At the DFT-r2SCAN level, ScTiPt2In in P42/mnm shows a mean atomic volume of 18 Å^3/atom.
According to DFT-r2SCAN, KLuP2S6 in No. 149 has a formation energy per atom of -1.1 eV/atom.
According to r2SCAN+U+rVV10, Ba4Sr3V2O11 in No. 139 (remark: the magnetic order is undecided) has a magnetization M of 0.1 μ_B/atom.
At the DFT-r2SCAN level, V3Cr2B12 in P6/mmm shows a magnetization M of 0.1 μ_B/atom.
At the DFT-PBE level, KZrH5 in P4/n (no spin) shows a calculated density of 2.88 g cm⁻³ and a cohesive energy of 2.95 eV/atom.
According to DFT-r2SCAN, SrCuAlS3 in No. 63 has an ion-clamped dielectric constant (r²SCAN) of 6.46.
According to DFT-PBE, Co3Al2Si in No. 164 has a magnetization M of 0.2 μ_B/atom.
At the vdW-DF3-opt2 level, NdBiCuO4 in No. 107 (remark: the crystal is unstable) shows an energy required to liberate one O2 molecule of 2.67 eV per molecule.
At the DFT-r2SCAN level, selenospinel CuRh2Se4 shows a formation energy per atom of -0.5 eV/atom.
According to r2SCAN+rVV10, Ba4P2O in No. 64 has a formation energy per atom of -1.7 eV/atom.
According to DFT-r2SCAN, Sc2Pt3Zn in No. 129 has a theoretical bandgap of 0.0 eV.
According to DFT-PBE, YMg3 in No. 166 has an energy relative to the most stable decomposition products of 13 meV/atom and a density of states at the Fermi level of 0.92 per eV per atom.